Simulation summary

Task: estimate the r2SCAN+rVV10 result for the (230) surface of MgZn3O4 (Pmn21).
Answer: specific surface energy 1.4 J m⁻²

Task: estimate the r2SCAN+rVV10 result for the (0 1 2) face of Hf₂Sn (Pnma, No. 62).
Answer: specific surface energy 1.9 J m⁻²

Task: estimate the r2SCAN result for the (0 0 1) face of AgMg₂AlSe₄ (I-42m, No. 121).
Answer: specific surface energy 0.7 J m⁻²

Task: estimate the r2SCAN result for the (3 3 1) face of Heusler Fe₂TiSi (spin-unpolarized).
Answer: specific surface energy 3.3 J m⁻²